Calculated properties

When a hydrogen interstitial in NaSe2Sm [R-3m] is calculated with DD-RSH-CAM (remark: 4f levels left out), the trap level Et − Ev (1+/1−) is 1.86 eV and the trap depth Ec − Et (1+/1−) is 1.15 eV.
When interstitial H in AgInW2O8 [P2/c] is calculated with r2SCAN with HSE06 band edges, the N_unpaired (q = +1) is 0.00, the N_unpaired (q = 0) is 1 and the N_unpaired (q = -1) is 0.00.
When a chlorine atom occupying an oxygen lattice site in Hg6O7Si2 [C2/m] (site 8j at 0.19 0.18 0.26) is calculated with HSE06 hybrid DFT, the trap level Et − Ev (1+/1−) is 1.91 eV and the trap depth Ec − Et (1+/1−) is 0.45 eV.
When CuInSSe(101) surface [I2_12_12_1] (top layer Cu, then Se, from the bulk band edges) is calculated with r2SCAN meta-GGA, the electron affinity χ is 4.89 eV.
We ran r2SCAN on a learned potential's paths on Al_i migration in Al5C3N [P6_3mc] (ion charge: 3, path: the easiest) and found that its activation energy for migration is 0.76 eV.
When the oxygen self-interstitial in β-La2O6W (in the growth that favours it most) is calculated with r2SCAN with HSE06 band edges (remark: further charges may be stable), the defect formation energy with EF halfway between the VBM and CBM is 1.84 eV.
When the calcium self-interstitial in Al2CaO4 [P2_1/m] (in the growth that favours it most) is calculated with r2SCAN with HSE06 band edges (remark: further charges may be stable), the defect formation energy with EF halfway between the VBM and CBM is 2.13 eV.
When C on O's site next to Li on Ga's site in beta-Ga2O3 [C2/m] is calculated with PBE0 (remark: C_O–Li_Ga(-1) has rearranged away from the named sites), the binding energy (positive = bound) for (C_O–Li_Ga)^{1-} from C_O^{1+} + Li_Ga^{2-} is 1.43 eV.